Compound & Symmetry & System & Theory & Hole effective mass mh* harmonically averaged over directions [m_e] & E_strain [meV/atom] & ⟨σ∥⟩ (tension positive) [GPa] \\
\hline
Sc2S3 & Fddd & +1.2% biaxial strain in the (001) plane & PBEsol & 0.406 & 2.294 & 1.463 \\